DFT results

- the (111) surface of polar orthorhombic (Pca21) ZrO2, polar axis c, with water at a chemical potential of -1.5 eV from a free molecule's energy at 0 K, lowest termination found, mean of both sides, with OH⁻ added on the polarization's positive face and H⁺ added on its negative one: r²SCAN+rVV10 (remark: not checked against measurements) water coverage 1.1 H2O per nm²
- (100)-oriented surface of P21/c monoclinic HfO₂, with water at a chemical potential of -1.0 eV from a free molecule's energy at 0 K, lowest termination found: r²SCAN+rVV10 (remark: not checked against measurements) water coverage 7.4 H2O per nm²